DFT results

[GGA-PBE] FeZnSSe (Cm), +1.6% biaxial strain in the (001) plane: longest S–X distance (X = first-shell neighbor) = 2.374 angstrom, perpendicular strain ε_⊥ along the (001) normal = -1.093 %
[GGA-PBEsol] Mg5Cd3S8 (P222), +0.5% uniaxial strain along [100]: longest S–X distance (X = first-shell neighbor) = 2.525 angstrom, mean ε_trans = -0.208 %
[GGA-PBEsol] Ag₆GeCrS₈ (Pm), -2% biaxial strain in the (010) plane: longest S–X distance (X = first-shell neighbor) = 2.492 angstrom, perpendicular strain ε_⊥ along the (010) normal = 2.835 %
[LDA] BaSnS₂ (P2₁/c), +2% biaxial strain in the (010) plane: longest S–X distance (X = first-shell neighbor) = 2.616 angstrom, perpendicular strain ε_⊥ along the (010) normal = -1.215 %